## double perovskite Ca2AlTaO6, Cu interstitial
r2SCAN, against HSE06's band edges results
defect's donor level, below the conduction-band bottom: 0.59 eV
defect's acceptor level, above the valence-band top: 5.49 eV
defect's deepest level, from the nearer band edge: 2.32 eV

## ordered ZnTe0.5Se0.5 (I-42d), H interstitial
r2SCAN, against HSE06's band edges results
defect's donor level, below the conduction-band bottom: 0.97 eV
defect's acceptor level, above the valence-band top: 1.24 eV
defect's deepest level, from the nearer band edge: 0.97 eV
formation energy of interstitial H⁺ at the valence-band top: 1.03 eV

## PdS2 (P21/c), H interstitial
r2SCAN+rVV10, against HSE06's band edges results
defect's donor level, below the conduction-band bottom: 0.57 eV
defect's acceptor level, above the valence-band top: 0.92 eV
defect's deepest level, from the nearer band edge: 0.57 eV
formation energy of interstitial H⁺ at the valence-band top: 0.70 eV

## fergusonite YNbO4, Cl interstitial
r2SCAN, against HSE06's band edges results
defect's donor level, below the conduction-band bottom: 3.17 eV
defect's deepest level, from the nearer band edge: 2.07 eV
defect's acceptor level, above the valence-band top: 2.07 eV